{"compound": "InGaZnO4 quenched into the amorphous state at 3 K ps⁻¹", "system": "O atom (bonded to 2 In, 1 Ga and 1 Zn at 1.85 to 2.19 Å), quenched, defect-free, sample ID 8", "method": "DFT (r2SCAN)", "remark": "such values missed their lab check; a learned potential made the glass", "nuclear quadrupole coupling constant C_Q of ¹⁷O [MHz]": 2.23, "electric field gradient asymmetry parameter": 0.24}